Computed values

crystal & system & method & remark & result \\
\hline
clean Pt(111) surface & reaction Hf(NMe2)4 → C8H23HfN4* + H* (by C-H scission; Hf(NMe2)4 = tetrakis(dimethylamido)hafnium) at a full inhibitor layer of ethanol (bound by EtOH → C2H5O* + ½ H2; 4.2 per nm²), less one molecule per cell,, in-plane cell area 1.67 nm² & r2SCAN+rVV10 & not checked against measurements; from a constrained structure, not a true saddle & transition-state energy (relative to the separated reactants) -1.82 eV; shift of the transition-state energy by the inhibitor (inhibited less uninhibited surface, each at its best site) 1.70 eV \\
a-SiO2 & reaction Si-O + HCl → Si-Cl + H-O of one molecule with one Si-O bond, for one representative 1.62 Å Si–O bond, attacked Si coordinated by 4 O, leaving O by 2 Si, Si–O–Si angle 142° & r2SCAN on r2SCAN+rVV10 geometries & barely checked against measurements; a learned potential made the glass; probably about 0.2 eV too low, to judge by coupled cluster on molecules & transition-state energy (relative to the free gas and the empty glass) 1.95 eV; activation barrier (from the molecule's lowest state beside the bond) 2.05 eV \\
monoclinic ZrO2(-111), hydroxylated (4.5 bridging OH per nm²) & reaction Ru(tmm)(CO)3 → Ru(tmm)(CO)2* + CO (Ru(tmm)(CO)3 = tricarbonyl(trimethylenemethane)ruthenium) at a full inhibitor layer of bis(dimethylamino)dimethylsilane (bound by SiMe2(NMe2)2 + H* → SiC4H12N* + C2H7N; 2.3 per nm²), in-plane cell area 1.33 nm² & r2SCAN+rVV10 & not checked against measurements; from a constrained structure, not a true saddle; the reference layer relaxed to a lower form & transition-state energy (relative to the separated reactants) 5.48 eV; activation barrier (from the adsorbed state) 5.87 eV; shift of the transition-state energy by the inhibitor (inhibited less uninhibited surface, each at its best site) 4.78 eV \\
clean Ru(0001) surface & reaction [C5H14NSi]* + Ta(NtBu)(NMe2)3 → NMe2* + [C5H14NSi]Ta(NtBu)(NMe2)2* (Ta(NtBu)(NMe2)3 = (tert-butylimido)tris(dimethylamido)tantalum) at a full inhibitor layer of (dimethylamino)trimethylsilane (bound by SiMe3(NMe2) → SiC5H14N* + ½ H2; 1.9 per nm²), in-plane cell area 1.57 nm² & r2SCAN+rVV10 & not checked against measurements; from a constrained structure, not a true saddle & transition-state energy (relative to the separated reactants) 2.39 eV; activation barrier (from the adsorbed state) 2.72 eV \\
OH-terminated amorphous HfO2 (6.7 OH nm⁻²) & reaction [I]* + Hf(NMe2)4 → NMe2* + [I]Hf(NMe2)3 (Hf(NMe2)4 = tetrakis(dimethylamido)hafnium) at a full inhibitor layer of iodoethane (bound by EtI → C2H5* + I*; 1.7 per nm²), in-plane cell area 1.19 nm² & ωB97M-V//r2SCAN+rVV10 & not checked against measurements; from a constrained structure, not a true saddle; one patch of a glass that a learned potential made; the constraint may raise the top & transition-state energy (relative to the separated reactants) -0.68 eV \\
BPSG with an atomic ratio B:P:Si = 3:2:14 (modeled as Si28B6P4O75) & reaction B-O + NH3 → B-NH2 + H-O of one molecule with one B-O bond, local environment of one typical 1.36 Å bond: 3 O around the attacked B, 1 B and 1 Si around the departing O, with a 127° bond angle at the latter & PBE0-D3(BJ) on r2SCAN+rVV10 geometries & barely checked against measurements; the glass is a bond-switching model; probably about 0.2 eV too low, to judge by coupled cluster on molecules & transition-state energy (relative to the free gas and the empty glass) 0.95 eV; activation barrier (from the molecule's lowest state beside the bond) 1.77 eV \\
amorphous Si3N4 with 4.3 NH2 and 4.3 NH per nm² & reaction N-H* + MoCl5 → N-MoCl4* + HCl at a full inhibitor layer of trichloro(propyl)silane (bound by Si(nPr)Cl3 + H* → SiC3H7Cl2* + HCl; 2.6 per nm²), less one molecule per cell,, 1.16 nm² cell & HSE06-D3(BJ)//r2SCAN+rVV10 & not checked against measurements; from a constrained structure, not a true saddle; its edge-sharing tetrahedra may be unusually reactive; one patch of a glass that a learned potential made; the slab has a lower form & transition-state energy (relative to the separated reactants) 0.13 eV; activation barrier (from the adsorbed state) 1.12 eV; shift of the transition-state energy by the inhibitor (inhibited less uninhibited surface, each at its best site) 1.40 eV \\
clean W(110) surface & reaction C6H6N* + H2O → aniline + OH* at a full inhibitor layer of aniline (bound by aniline → C6H6N* + ½ H2; 2.0 per nm²), in-plane cell area 1.48 nm² & optB88-vdW//r2SCAN+rVV10 & r2SCAN+rVV10 missed its lab check on layers' densities and losses; a higher saddle may lie on the way; the saddle covers only part of the step; the top comes before the co-reactant splits & transition-state energy (relative to the separated reactants) -0.17 eV \\
bare Co(0001) & reaction Hf(NMe2)4 → Hf(NMe2)3* + NMe2* (Hf(NMe2)4 = tetrakis(dimethylamido)hafnium) at a full inhibitor layer of acetylacetone (enol) (bound by Hacac → C5H7O2* + ½ H2; 2.7 per nm²), 1.47 nm² cell & r2SCAN+rVV10 & not checked against measurements; a structure isn't fully relaxed; from a constrained structure, not a true saddle & transition-state energy (relative to the separated reactants) 2.90 eV; activation barrier (from the adsorbed state) 3.66 eV \\
clean Si(001)-(2×1) surface with rebonded SB step edges & reaction AsH2C(CH3)3(g) → AsHC(CH3)3* + H* (dissociative adsorption) at the two atoms of the upper terrace's last dimer (bare Si and bare Si), in-plane supercell area 4.73 nm² & rev-vdW-DF2//r2SCAN+rVV10 & r2SCAN+rVV10 missed its lab check on barriers; a bare dimer is flat rather than buckled in some state; the steps were kept buckled, though a level form with spins is lower in some methods & transition-state energy (relative to the separated reactants) -0.68 eV \\
amorphous Al2O3 with 7.2 OH per nm² & reaction Si(nPr)Cl3 → SiC3H7Cl2* + Cl* (Si(nPr)Cl3 = trichloro(propyl)silane), 1.11 nm² cell & rev-vdW-DF2//r2SCAN+rVV10 & r2SCAN+rVV10 missed its lab check on barriers; one patch of a glass that a learned potential made; the slab has a lower form & transition-state energy (relative to the separated reactants) -0.31 eV \\
clean (100) surface of TiN & reaction Ru(tmm)(CO)3 → Ru(tmm)(CO)2* + CO* (Ru(tmm)(CO)3 = tricarbonyl(trimethylenemethane)ruthenium) at a full inhibitor layer of methanethiol (bound by MeSH → CH3S* + ½ H2; 6.2 per nm²), less one molecule per cell,, in-plane cell area 1.78 nm² & rev-vdW-DF2//r2SCAN+rVV10 & not checked against measurements; an unconfirmed saddle; other bonds change too & transition-state energy (relative to the separated reactants) 2.27 eV; activation barrier (from the adsorbed state) 2.43 eV; shift of the transition-state energy by the inhibitor (inhibited less uninhibited surface, each at its best site) 2.57 eV \\
trigonally bonded (sp²) a-BN & reaction B-N + NH3 → B-NH2 + H-N of one molecule with one B-N bond, one bond selected for low ETS, r = 1.48 Å, CN(attacked B) = 3 N, CN(leaving N) = 3 B, θ(B–N–B) = 102° and 143° relative to the bond & r2SCAN+rVV10 & barely checked against measurements; the glass is a bond-switching model; probably about 0.2 eV too low, to judge by coupled cluster on molecules; the highest of 2 saddles & transition-state energy (relative to the free gas and the empty glass) -1.13 eV; activation barrier (from the molecule's lowest state beside the bond) 0.23 eV \\
amorphous Ta2O5 with 4.7 OH per nm² & reaction O-[C5H13O2Si]* + MoO2Cl2 → O-MoOCl2(O[C5H13O2Si])* at a full inhibitor layer of trimethoxy(propyl)silane (bound by Si(nPr)(OMe)3 + H* → SiC5H13O2* + CH4O; 1.6 per nm²), 1.27 nm² cell & r2SCAN+rVV10 & not checked against measurements; one patch of a glass that a learned potential made; the slab has a lower form & transition-state energy (relative to the separated reactants) 0.45 eV; activation barrier (from the adsorbed state) 1.43 eV; reaction energy (from the separated reactants to the adsorbed products) -0.73 eV \\
OH-terminated amorphous TiO2 (4.1 OH nm⁻²) & reaction O-H* + HfCl4 → O-HfCl3* + HCl at a full inhibitor layer of trimethoxy(propyl)silane (bound by Si(nPr)(OMe)3 + H* → SiC5H13O2* + CH4O; 2.0 per nm²), less one molecule per cell,, in-plane cell area 1.46 nm² & rev-vdW-DF2//r2SCAN+rVV10 & not checked against measurements; an unconfirmed saddle; one patch of a glass that a learned potential made & transition-state energy (relative to the separated reactants) -0.91 eV; activation barrier (from the adsorbed state) 0.60 eV; shift of the transition-state energy by the inhibitor (inhibited less uninhibited surface, each at its best site) 0.27 eV \\
bare TiSi2(001) in the C54 phase & reaction MoCl5 → MoCl4* + Cl* at a full inhibitor layer of acetylacetone (enol) (bound by Hacac → C5H7O2* + H*; 2.6 per nm²), less one molecule per cell,, in-plane cell area 1.57 nm² & r2SCAN+rVV10 & not checked against measurements; from a constrained structure, not a true saddle; the inhibitors move aside, over an unknown barrier; the slab has a lower form & transition-state energy (relative to the separated reactants) -5.33 eV; activation barrier (from the adsorbed state) 0.29 eV; shift of the transition-state energy by the inhibitor (inhibited less uninhibited surface, each at its best site) 1.92 eV \\
bare Cu(111) & reaction HfCp2Cl2 → Hf(C5H5)2Cl* + Cl* (HfCp2Cl2 = dichlorobis(cyclopentadienyl)hafnium) at a full inhibitor layer of butanethiol (bound by BuSH → C4H9S* + ½ H2; 6.1 per nm²), less one molecule per cell,, 1.48 nm² cell & rev-vdW-DF2//r2SCAN+rVV10 & not checked against measurements; a surface atom is drawn up, over an unknown barrier; an unconfirmed saddle; its electronic state is in doubt; the inhibitors move aside, over an unknown barrier & transition-state energy (relative to the separated reactants) 1.92 eV; activation barrier (from the adsorbed state) 2.45 eV; shift of the transition-state energy by the inhibitor (inhibited less uninhibited surface, each at its best site) 2.14 eV \\
a-SiN:H with 20 at.% H (Si44N62H26 model) & reaction Si-N + HF → Si-F + H-N of one molecule with one Si-N bond, one Si–N bond (1.78 Å, chosen for a low saddle-point energy), Si under attack 4-fold coordinated by N, leaving N shared by 1 H and 2 Si at 112° and 133° to the bond & PBE0-D3(BJ) on r2SCAN+rVV10 geometries & barely checked against measurements; the glass is a bond-switching model; probably about 0.2 eV too low, to judge by coupled cluster on molecules; the highest of 2 saddles; the attacked bond doesn't fully break; a higher saddle may lie on the way & transition-state energy (relative to the free gas and the empty glass) -0.26 eV; activation barrier (from the molecule's lowest state beside the bond) 0.28 eV \\
AlN(0001), with NH2 on three in four of the top Al atoms and NH3 on the rest, carrying the product of Ru(tmm)(CO)3 → Ru(tmm)(CO)2* + CO & reaction Ru(tmm)(CO)2* + H2 → Ru(tmm)(CO)(H2)* + CO, 1.00 nm² cell & optB88-vdW//r2SCAN+rVV10 & not checked against measurements; the polar slab has an unscreened field; the precursor's own reaction is doubtful; the reference surface relaxed to a lower form & transition-state energy (relative to the separated reactants) 1.99 eV; reaction energy (from the separated reactants to the adsorbed products) 1.31 eV; reaction energy (from the separated reactants to the separated products) 1.55 eV; desorption energy of the gaseous product 0.24 eV \\